Computed values

We ran r2SCAN meta-GGA on intermetallic MgAg4Zn2Ga2 (C2/m) and found that its bare Drude plasma energy is 6.56 eV, its lowest of the three principal unscreened plasma energies is 5.90 eV, its energy of the lowest-lying plasmon is 10.40 eV, its plasmonic quality factor −ε1/ε2 at 633 nm is 0.87, its total solar absorptance of an opaque surface is 22 % and its luminous transmittance T_lum for a 10 nm thin film is 15 %. We ran r2SCAN meta-GGA on intermetallic La2PdPtSn4 (Amm2) and found that its bare Drude plasma energy is 3.99 eV, its lowest of the three principal unscreened plasma energies is 2.96 eV, its energy of the lowest-lying plasmon is 12.55 eV, its total solar absorptance of an opaque surface is 46 %, its luminous transmittance T_lum for a 10 nm thin film is 28 % and its spectral extent of optical hyperbolicity is 0.00 eV. We ran r2SCAN meta-GGA on scandium zirconium nitride (ScZrN) (P3m1) and found that its bare Drude plasma energy is 2.83 eV, its lowest of the three principal unscreened plasma energies is 1.82 eV, its energy of the lowest-lying plasmon is 14.46 eV, its total solar absorptance of an opaque surface is 53 %, its luminous transmittance T_lum for a 10 nm thin film is 36 % and its spectral extent of optical hyperbolicity is 0.00 eV. When intermetallic YAu2InGa (P4/nmm) is calculated with r2SCAN meta-GGA, the bare Drude plasma energy is 5.65 eV, the energy of the lowest-lying plasmon is 11.74 eV, the plasmonic quality factor −ε1/ε2 at 633 nm is 0.24, the total solar absorptance of an opaque surface is 38 %, the luminous transmittance T_lum for a 10 nm thin film is 32 % and the spectral extent of optical hyperbolicity is 0.00 eV. When lanthanum copper silver silicide (La2CuAgSi2) (P-6m2) is calculated with r2SCAN meta-GGA, the bare Drude plasma energy is 2.08 eV, the lowest of the three principal unscreened plasma energies is 0.81 eV, the energy of the lowest-lying plasmon is 13.06 eV, the total solar absorptance of an opaque surface is 51 %, the luminous transmittance T_lum for a 10 nm thin film is 35 % and the spectral extent of optical hyperbolicity is 0.04 eV. When intermetallic UAu2 (P6/mmm) is calculated with r2SCAN meta-GGA, the bare Drude plasma energy is 2.86 eV, the energy of the lowest-lying plasmon is 13.41 eV, the plasmonic quality factor −ε1/ε2 at 633 nm is 0.04, the total solar absorptance of an opaque surface is 41 %, the luminous transmittance T_lum for a 10 nm thin film is 22 % and the average interband contribution to Im(ε) in the 800–2500 nm range is 48. When MgCoNiSn (F-43m) is calculated with r2SCAN meta-GGA, the bare Drude plasma energy is 5.74 eV, the energy of the lowest-lying plasmon is 15.73 eV, the total solar absorptance of an opaque surface is 46 %, the luminous transmittance T_lum for a 10 nm thin film is 31 % and the average interband contribution to Im(ε) in the 800–2500 nm range is 9.0. We ran r2SCAN meta-GGA on intermetallic YScPt (P-62m) and found that its bare Drude plasma energy is 2.38 eV, its lowest of the three principal unscreened plasma energies is 1.62 eV, its energy of the lowest-lying plasmon is 12.76 eV, its plasmonic quality factor −ε1/ε2 at 633 nm is 0.00, its total solar absorptance of an opaque surface is 51 % and its luminous transmittance T_lum for a 10 nm thin film is 36 %.